When a freestanding (011)-oriented monoclinic Hf$_{0.5}$Zr$_{0.5}$O$_2$ (P21/c) thin film with a thickness of 8 cation layers (clean slab, biaxial strain ε = +1.5%, Hf planes alternating with Zr planes) is calculated with r²SCAN+rVV10 (remark: not checked against measurements; the k-mesh can miss a band edge), the bulk-based electron affinity of the surface with the higher vacuum level is 2.01 eV and the bulk-based EA of the surface with the lower E$_{vac}$ is 1.97 eV. We ran r²SCAN+rVV10 on a T-phase (P42/nmc) ZrO$_2$ (110) film with 6 layers of metal ions and vacuum on both sides (indexing cell: 3.6 × 3.6 × 5.2 Å, adsorbate: O (as peroxide), coverage per face: 1 O per 26 Å² cell) (remark: not checked against measurements; it may have no barrier to the lower form; only metastable; the k-mesh can miss a band edge) and found that its χ (bulk CBM, two-surface average) is 3.51 eV. We ran r²SCAN+rVV10 on a free-standing (011) film of 6 cation layers cut from polar orthorhombic (Pca21) HfO2 (polar axis c, with 1 × (F⁻ added on the positive face and O replaced by F on the negative face) per 37 Å² cell) (remark: not checked against measurements; the k-mesh can miss a band edge) and found that its EA (bulk band edge, positive polar face) is 3.68 eV and its bulk-based EA of the negatively polarized surface is 1.72 eV.